Simulation summary

Calculations on Ti₈CuPdZn₂ intermetallic (I4/mmm, No. 139) with DFT (PBEsol) yield a formation energy from the elements of -0.23 eV/atom.
Calculations on Ti3N4 (Pnma) with r2SCAN meta-GGA yield a volume of 10.0 Å^3/atom.
With rVV10, we obtain for Sn₂H₂Cl₄ (P2₁/c, No. 14) ((001) biaxial strain, ε = +2%) an energy relative to the unstrained structure of 0.826 meV per atom and an average in-plane stress (tensile positive) of 0.261 GPa.
With r2SCAN+rVV10, we obtain for FeIr₄Mg₃ intermetallic (P4/mmm, No. 123) a volume of 14.2 Å^3/atom.